Simulation summary

Ru(0001)-(2×2)-O (0.25 ML, hcp sites), reaction MoO2Cl2 → MoO2Cl* + Cl* at a full inhibitor layer of butanethiol (bound by BuSH → C4H9S* + ½ H2; 5.7 per nm²), lateral cell area 1.76 nm², under 10 Pa of gas by transition-state theory on r²SCAN+rVV10 (remark: not checked against measurements; from a constrained structure, not a true saddle; the inhibitors move aside, over an unknown barrier; the product can fall back, so it assumes a further step that takes 1 s; the top may be a constrained point on the way into the layer; with estimated vibrations) => log10 of the net turnover frequency in s⁻¹ at 250 °C, neglecting competing reactions -18.0, log10 of the net turnover frequency in s⁻¹ at 400 °C, neglecting competing reactions -17.0, log10 of the net turnover frequency in s⁻¹ at 550 °C, neglecting competing reactions -16.3
H-terminated Ge(100)-(2×1), one H per surface dimer atom, reaction MoOCl4 → MoOCl3* + Cl*, lateral cell area 1.28 nm², under 10 Pa of gas by transition-state theory on optB88-vdW//r²SCAN+rVV10 (remark: r2SCAN+rVV10 missed its lab check on sticking probabilities; an electron probably moves on adsorption; the product can fall back, so it assumes a further step that takes 1 s; the saddle may be that of another motion; with estimated vibrations) => log10 of the net turnover frequency in s⁻¹ at 150 °C, neglecting competing reactions -10.9, log10 of the net turnover frequency in s⁻¹ at 250 °C, neglecting competing reactions -11.0, log10 of the net turnover frequency in s⁻¹ at 350 °C, neglecting competing reactions -11.3, log10 of the net turnover frequency in s⁻¹ at 450 °C, neglecting competing reactions -11.5